Calculations on Al5As3P2 in No. 119 ((110) biaxial strain, ε = +1%) with PET-MAD-S 1.6 (machine-learned potential) yield a strain energy of 1.552 meV atom⁻¹ and a mean biaxial stress (tension positive) of 1.107 GPa. With PET-OMAD-S (machine-learned potential), we obtain for wurtzite AsGa in No. 186 (under biaxial strain of -1.5% in the (11-20) plane, other dimensions fixed) a strain energy of 4.965 meV atom⁻¹ and a mean biaxial stress (tension positive) of -2.432 GPa. With DFT (PBEsol), we obtain for LaO6Ra2Sb in No. 148 (+1.5% [11-20] uniaxial strain) a strain energy of 1.564 meV atom⁻¹ and a stress along the uniaxial loading direction (positive for tension) of 2.043 GPa. With GFN1-xTB (tight binding), we obtain for Pb5SeTe4 in No. 12 (under biaxial strain of +3% in the (010) plane, other dimensions fixed) a strain energy of 34.16 meV atom⁻¹ and a mean biaxial stress (tension positive) of 5.840 GPa. With DFT (PBEsol), we obtain for GaInN4Sc2 in No. 38 (ε = -3.6% along [100], all other strain components zero) a strain energy of 14.91 meV atom⁻¹ and a stress along the uniaxial loading direction (positive for tension) of -9.495 GPa. Calculations on Al2AsIn2PSb2 in No. 8 (-0.5% [100] uniaxial strain) with DFT (r2SCAN) yield a strain energy of 0.217 meV atom⁻¹ and a stress along the uniaxial loading direction (positive for tension) of -0.497 GPa. Calculations on Zn2STe in P3m1 (-1.2% biaxial strain in the (11-20) plane) with DFT (r2SCAN) yield a strain energy of 2.427 meV atom⁻¹ and a mean biaxial stress (tension positive) of -1.357 GPa. With DFT (r2SCAN), we obtain for AlAsB2P2 in No. 44 (under biaxial strain of +1% in the (100) plane, other dimensions fixed) a strain energy of 2.958 meV atom⁻¹ and a mean biaxial stress (tension positive) of 3.197 GPa. Calculations on MoO3 in P63 (+2.4% biaxial strain in the (10-10) plane, other dimensions held) with DFT (r2SCAN) yield a strain energy of 8.401 meV atom⁻¹ and a mean biaxial stress (tension positive) of 4.298 GPa. With Stillinger-Weber (force field), we obtain for Hg2S5Zn3 in No. 160 (+2% [11-20] uniaxial strain) a strain energy of 2.375 meV atom⁻¹ and a stress along the uniaxial loading direction (positive for tension) of 1.771 GPa. Calculations on InGa3P3Sb in P3m1 (-1.6% biaxial strain in the (11-20) plane) with r²SCAN+D3(BJ)-ATM+SOC yield a strain energy of 5.753 meV atom⁻¹ and a mean biaxial stress (tension positive) of -2.488 GPa. Calculations on AsInSeZn in No. 160 ((0001) biaxial strain, ε = +1%) with DFT (r2SCAN) yield a strain energy of 1.825 meV atom⁻¹ and a mean biaxial stress (tension positive) of 1.178 GPa. Calculations on GaAl2As3 in I-4m2 (+1.2% biaxial strain in the (110) plane) with DFT (r2SCAN) yield a strain energy of 2.398 meV atom⁻¹ and a mean biaxial stress (tension positive) of 1.411 GPa. Calculations on epsilon-InSe (+1.5% [11-20] uniaxial strain) with DFT (LDA) yield a strain energy of 1.079 meV atom⁻¹ and a stress along the uniaxial loading direction (positive for tension) of 0.837 GPa. With SevenNet-0 (machine-learned potential), we obtain for GeSi2Sn in No. 9 (+2% [001] uniaxial strain) a strain energy of 1.946 meV atom⁻¹ and a stress along the uniaxial loading direction (positive for tension) of 1.264 GPa. Calculations on CdF6MgRb2 in No. 225 ((001) biaxial strain, ε = +2.25%) with vdW-DF-C09 yield a strain energy of 6.668 meV atom⁻¹ and a mean biaxial stress (tension positive) of 3.027 GPa.